Computed values

| Crystal | Space group | System | Functional | Remark | Highest-frequency Γ mode without LO–TO splitting [cm⁻¹] |
|---|---|---|---|---|---|
| GaAl3Sb3As | Pmm2 | +0.75% biaxial strain in the (100) plane | PBEsol | without LO-TO splitting | 338 |